Computed values

We ran r2SCAN meta-GGA on 3C-SiC (F-43m) with Tl on 1.56% of the Si sites (7.6×10²⁰ cm⁻³) (periodic array of neutral dopants, at the undoped r2SCAN lattice, site symmetry -43m) (remark: not checked against measurements) and found that its mean nearest-neighbor distance of Tl is 2.164 Å, its displacement of Tl from the lattice site is 0.00 Å, its magnetic moment per dopant is 0.98 μB and its mean nearest-neighbor distance of the replaced atom in the undoped host is 1.887 Å.